First-principles data

| compound | space group | theory | frequency of the most intense IR-active phonon [1/cm] | absolute infrared intensity of the most intense band [km/mol] | total IR intensity [km/mol] | highest longitudinal-optic (LO) polar mode frequency [1/cm] |
|---|---|---|---|---|---|---|
| orthorhombic Sn3GeO8 | No. 71 | r2SCAN | 455 | 3065 | 9358 | 790 |
| BiSbTeSe2 | R3m | r2SCAN+rVV10 and r2SCAN | 75 | 2735 | 3029 | 189 |
| TaO(PO4) | Cc | r2SCAN | 1040 | 2422 | 11193 | 1241 |
| CsSb | P212121 | r2SCAN+rVV10 and r2SCAN | 80 | 14.5 | 74.0 | 154 |
| monoclinic AgInP2O7 (silver indium pyrophosphate) | No. 14 | r2SCAN | 1106 | 1557 | 7567 | 1254 |
| monoclinic Ba2TaN3 | No. 15 | r2SCAN | 679 | 1755 | 7112 | 950 |
| MFM-300(V(III)) (C16H8O10V2) | - | r2SCAN+rVV10 and HSE06 | 1532 | 3850 | 15350 | 3788 |
| monoclinic Ho3SbO3 | No. 12 | r2SCAN | 364 | 1824 | 7069 | 590 |
| monoclinic As2SeS2 | No. 14 | r2SCAN+rVV10 and r2SCAN | 291 | 515 | 1195 | 374 |
| magnesium manganese orthosilicate olivine | - | r2SCAN+U and HSE06 | 865 | 741 | 4311 | 1055 |
| trigonal BeSe (beryllium selenide) | No. 164 | r2SCAN+rVV10 and r2SCAN | 489 | 657 | 758 | 570 |
| cubic Ni2TiO4 (nickel orthotitanate) | No. 227 | PBEsol+U | 613 | 4445 | 5864 | 778 |
| tetragonal CaAg2O4 | No. 88 | r2SCAN | 598 | 1038 | 3220 | 651 |
| rhombohedral MgCoF6 | No. 148 | r2SCAN+U and HSE06 | 634 | 985 | 2499 | 727 |
| EuBi2O4Cl | P4/mmm | r2SCAN and HSE06 | 289 | 4055 | 6484 | 537 |
| AgMg2F5 | Cmcm | r2SCAN | 448 | 383 | 1973 | 579 |
| tetragonal SmSF | No. 129 | r2SCAN | 206 | 771 | 1296 | 417 |
| tetragonal Mg2SiO4 (dimagnesium silicate) | No. 122 | r2SCAN | 921 | 1256 | 4119 | 1025 |
| monoclinic Cu2Mn3O8 | No. 12 | r2SCAN+U and HSE06 | 496 | 2265 | 11035 | 717 |
| MgSnN2 | Pna21 | r2SCAN | 554 | 701 | 3547 | 720 |
| monoclinic La2O2(SO4) (lanthanum oxysulphate) | No. 15 | r2SCAN | 294 | 1177 | 7200 | 1206 |
| trigonal Ba3Hf2TiO9 | No. 164 | r2SCAN | 157 | 8039 | 21608 | 795 |
| tetragonal AgMgAsO4 | No. 82 | r2SCAN | 839 | 950 | 3131 | 892 |
| α-osmium tetraphosphide | No. 14 | r2SCAN | 235 | 297 | 1334 | 523 |
| full-Heusler Fe2TaAl | Fm-3m | r2SCAN | 223 | 2442 | 4275 | 392 |
| orthorhombic Ag2ZnScF7 | No. 44 | r2SCAN | 478 | 502 | 3130 | 582 |
| orthorhombic La2(SeO3)3 (lanthanum(III) selenite) | No. 62 | r2SCAN | 668 | 1515 | 8270 | 862 |
| monoclinic Cs6InAs3 | No. 11 | r2SCAN+rVV10 and r2SCAN | 212 | 268 | 1287 | 224 |
| triclinic C14H8N2O6U | No. 2 | r2SCAN+rVV10 and r2SCAN | 1393 | 5780 | 14291 | 3207 |
| triclinic SrWN3 | No. 1 | r2SCAN | 723 | 1525 | 6705 | 982 |
| CsIn5S8 | C2/m | r2SCAN | 207 | 1272 | 5890 | 349 |
| GdNi(SO4)(OH)3 | Pnma | r2SCAN+U and HSE06 | 1089 | 1024 | 8654 | 3637 |